{"formula": "one H atom captured by and sitting in an O vacancy of amorphous InGaZnO4", "case": "total charge -1, r(H–Ga) = 1.68 Å, r(H–Zn) = 1.75 Å, r(H···O) = 2.52 Å to the nearest O", "xc": "DFT (r2SCAN)", "remark": "a learned potential made the glass; this method's wavenumbers just missed their lab check", "maximum harmonic vibrational wavenumber of H [cm^-1]": 1688, "q_Bader(H) [e]": -0.50}
{"formula": "an O vacancy holding one H in amorphous In-Hf oxide (In:Hf = 5:1)", "case": "charge +1, with H bonded to Hf at 2.11 Å, In at 2.23 Å, and 2.40 Å from the nearest O", "xc": "DFT (r2SCAN)", "remark": "a learned potential made the glass; this method's wavenumbers just missed their lab check", "maximum harmonic vibrational wavenumber of H [cm^-1]": 1076, "q_Bader(H) [e]": -0.57}